Ta4Pd (Fmmm, no. 69) / r2SCAN / shear modulus G: 54.6 GPa / Young modulus: 151 GPa / Poisson coefficient: 0.38 / D_calc: 15.9 g/cm³ / bulk modulus under hydrostatic loading: 205 GPa / universal elastic anisotropy index: 1.4
La6NiAg (I4/mmm, no. 139) / r2SCAN / shear modulus G: 15.8 GPa / Young modulus: 41.4 GPa / Poisson coefficient: 0.31 / D_calc: 6.56 g/cm³ / bulk modulus under hydrostatic loading: 35.5 GPa / universal elastic anisotropy index: 0.32
SrCa3Sn12 (P4/mmm) / r2SCAN / shear modulus G: 26.3 GPa / Young modulus: 66.8 GPa / Poisson coefficient: 0.27 / D_calc: 6.26 g/cm³ / bulk modulus under hydrostatic loading: 48.5 GPa / universal elastic anisotropy index: 0.07
LaPdAgZn (R3m, no. 160) / r2SCAN / shear modulus G: 26.3 GPa / Young modulus: 70.8 GPa / Poisson coefficient: 0.35 / D_calc: 8.04 g/cm³ / bulk modulus under hydrostatic loading: 75.7 GPa / universal elastic anisotropy index: 0.13
SiS2 (Pna21, no. 33) / r2SCAN / shear modulus G: 23.8 GPa / Young modulus: 56.1 GPa / Poisson coefficient: 0.18 / D_calc: 2.30 g/cm³ / bulk modulus under hydrostatic loading: 27.9 GPa / universal elastic anisotropy index: 1.5; vs measured: SiS2 (Ibam): density 2020 kg/m³ (298 K)
Ti4Ru3Rh (Pmmm) / r2SCAN / shear modulus G: 105 GPa / Young modulus: 272 GPa / Poisson coefficient: 0.30 / D_calc: 8.57 g/cm³ / bulk modulus under hydrostatic loading: 225 GPa / universal elastic anisotropy index: 0.24
Pt3AuB (R-3m, no. 166) / r2SCAN / shear modulus G: 48.0 GPa / Young modulus: 134 GPa / Poisson coefficient: 0.40 / D_calc: 18.1 g/cm³ / bulk modulus under hydrostatic loading: 213 GPa / universal elastic anisotropy index: 2.0
CsLiPuCl6 (P-31c, no. 163) / r2SCAN+rVV10 / shear modulus G: 5.6 GPa / Young modulus: 14.9 GPa / Poisson coefficient: 0.34 / D_calc: 3.32 g/cm³ / bulk modulus under hydrostatic loading: 14.8 GPa / universal elastic anisotropy index: 1.9